DFT results

Crystal  Space group  System  Theory  Calculated band gap [eV]
SrMgAg  P4/nmm  on the lattice of SrMgZn  hybrid DFT (HSE06)  0.0